Calculated properties

| crystal | space group | system | experiment | method | remark | result |
|---|---|---|---|---|---|---|
| AgAlTe$_{2}$ | Pmn2$_{1}$ | - | - | DFT (LDA) | - | DOS within ~0.2 eV of E$_{F}$ 0.035 states/eV per atom |
| AlBiS$_{2}$ | P2/c | - | - | MS-B86bl | - | DOS within ~0.2 eV of E$_{F}$ 0.118 states/eV per atom |
| Bi2PS | R-3m | - | - | DFT-r2SCAN | - | formation enthalpy -0.02 eV atom⁻¹ |
| Sc$_{2}$TaC$_{2}$ | C2/c | - | - | DFT-PBEsol | - | incompressibility 150 GPa |
| Hf$_{3}$Zn$_{2}$Sn | P4/mmm | - | - | PET-OMat-S (machine-learned potential) | - | softest optical mode frequency at q = 0 (negative if unstable) 48.15 1/cm |
| SnO$_{2}$ | Pbca | - | SnO2 (rutile, P42/mnm): band gap 3.7 eV | DFT-HSE06 | - | calculated E$_{g}$ 3.10 eV |
| TaN | P-62m | - | - | DFT-HSE06 | without LO-TO splitting | maximum zone-center phonon frequency (no LO-TO splitting) 713 1/cm |
| MgMoCu$_{2}$ | P4/mmm | - | - | PET-OMAD-S (machine-learned potential) | - | formation enthalpy 0.14 eV atom⁻¹ |
| Pb$_{7}$Ge$_{4}$Si | P3m1 | in the unit cell of Sn$_{7}$Ge$_{4}$Si | - | HSEsol+SOC | - | calculated E$_{g}$ 0.00 eV |
| ordered La$_{2}$Ga$_{2}$Se$_{0.5}$S$_{0.5}$ | C2/m | - | - | DFT-r2SCAN | - | softest optical mode frequency at q = 0 (negative if unstable) 84.37 1/cm |
| InGa$_{2}$B$_{2}$As$_{5}$ | R3m | 6 GPa | - | PET-OMat-S (machine-learned potential) | without LO-TO splitting | maximum zone-center phonon frequency (no LO-TO splitting) 646 1/cm |
| Ba$_{2}$TiGeO$_{6}$ | Fm$\bar{3}$m | in the unit cell of Sr$_{2}$TiGeO$_{6}$ | - | DFT-HSE06 | - | calculated minimum vertical band gap 4.655 eV |
| CsY$_{2}$TlSe$_{4}$ | P$\bar{6}$m2 | uniaxially strained by -0.5% along [0001] | - | DFT-r2SCAN | - | strain energy E$_{s}$ 0.154 meV/atom; uniaxial stress (tension positive) -0.319 GPa |
| Si$_{2}$CN$_{4}$ | Aea2 | - | - | DFT-PBEsol | without LO-TO splitting | maximum zone-center phonon frequency (no LO-TO splitting) 2307 1/cm |
| Ba$_{2}$Pb$_{2}$P$_{2}$O | I4/mmm | - | - | DFT-PBEsol | - | formation enthalpy -0.85 eV atom⁻¹ |
| NaKSeO$_{4}$ | I$\bar{4}$ | - | - | DFT-PBEsol | - | mean atomic volume 20.5 Å^3/atom |